DFT results

formula & symmetry & case & functional & result \\
\hline
3C-SiC & F4̄3m, #216 & Al-B pair (AlSi–BSi), 3C polytype, charge -1, spin 1/2, about Cs symmetry, nucleus: C with 1 B at 1.86 Å and 3 Si at 1.88 to 1.89 Å, 2.74 Å from the atom with the most spin & PBEsol on HSE06 geometries & isotropic ¹³C hyperfine coupling constant 41.7 MHz; dipolar part of the ¹³C hyperfine interaction, (A∥ − A_iso)/2 12.9 MHz; local spin population from Voronoi analysis 0.130 electrons \\
diamond (C) & - & substitutional Pd (PdC), charge 0, spin 1, about C3v symmetry, nucleus: C with 3 C at 1.50 to 1.51 Å and 1 Pd at 1.85 Å, 1.85 Å from the atom with the most spin & HSE & isotropic ¹³C hyperfine coupling constant -6.41 MHz; dipolar part of the ¹³C hyperfine interaction, (A∥ − A_iso)/2 -1.99 MHz; local spin population from Voronoi analysis -0.022 electrons; s-orbital spin population in the atom's PAW sphere -0.003 electrons; Np↑ − Np↓ in the atom's PAW sphere -0.024 electrons \\